1. W2N (ditungsten nitride) (space group P63/mmc), (10-10) in-plane biaxial strain of +4.5%: HSE06 calculated electronic band gap 0.00 eV
2. Y4AuZn (space group P4/mmm): MACE-MPA-0 (machine-learned potential) lowest q = 0 optical phonon frequency ν_opt (minus sign if imaginary) 47.21 1/cm
3. L12 CuPd3: r2SCAN density of electronic states g(E) within roughly 0.2 eV on either side of the Fermi level 0.946 states/eV per atom, polarization-averaged intraband plasma energy 6.885 eV, directionally averaged resistivity–mean free path product 6.159 10⁻¹⁶ Ω m²
4. YAlO3 (yttrium orthoaluminate) (space group Pnma): HSE06+BSE BSE refractive index at 589 nm 2.030; vs expt.: refractive index 1.96
5. AlIn2P3 (space group Cmc21): HSE06 calculated electronic band gap 2.26 eV
6. CaSeO4 (calcium selenate) (space group Pmn21): r²SCAN+rVV10 calculated Eg^dir 4.948 eV
7. CoAsO4 (space group C2/m), (100) in-plane biaxial strain of -1.2%: HSE06+D3(BJ) (remark: without LO-TO splitting) maximum zone-center phonon frequency (no LO-TO splitting) 747 1/cm
8. ordered InAs0.8Sb0.2 (space group R3m): LDA volume 28.7 Å³ per atom
9. TaTiO4 (space group I41md): HSE06 formation energy from the elements -3.06 eV per atom
10. BaNaSF (space group P4/nmm): r²SCAN+D3(BJ)-ATM formation energy from the elements -2.70 eV per atom
11. L12 Cu3Al, under an applied pressure of 3 GPa: HSE06 lowest q = 0 optical phonon frequency ν_opt (minus sign if imaginary) 162.2 1/cm
12. MoCr2Nb2Ta (space group Cmmm), ε_biax = +2.4% in the (010) plane, all other strains zero: PBEsol density of electronic states g(E) within roughly 0.2 eV on either side of the Fermi level 0.833 states/eV per atom, ΔE vs. the undeformed cell 26.12 meV per atom, mean in-plane normal stress in the tension-positive convention 10.84 GPa
13. PtNbTa3 (space group Cm): PET-OMat-S (machine-learned potential) volume 17.7 Å³ per atom
14. CdRhMg4 (space group P4/mmm): PBEsol volume 18.5 Å³ per atom
15. NiZnSi (space group Pmmm), on the lattice of NiZnGa: AM05 net magnetic moment μ 0.00 μB per atom
16. LaY5Mo2O12 (space group P1): HSE06 (remark: doubtful) direction-averaged hole mass mh (harmonic mean) 4.300 m0